How well do first-principles methods describe CeRh2Ge2 (I4/mmm)?

### Lattice constant c
| source | value | notes |
|---|---|---|
| measured | 10.438 Å | CeAl2Ga2 type |
| measured | 10.468 Å | ThCr2Si2 type |
| DFT-PBEsol | 10.36 Å | calculated |

### Lattice constant a
| source | value | notes |
|---|---|---|
| measured | 4.16 Å | CeAl2Ga2 type |
| measured | 4.15 Å | ThCr2Si2 type |
| DFT-PBEsol | 4.107 Å | calculated |